Calculated properties

[HISS] C dangling bond (backed by three Si) near the interface of nitrided SiO2 on 4H-SiC(11-20), 0.8 Å into the 4H-SiC from interface 2 (remark: one site in one model; shallow levels aren't counted): stable charge with the Fermi level at the VBM of 4H-SiC = 0.00 e, stable charge with the Fermi level at the CBM of 4H-SiC = -1 e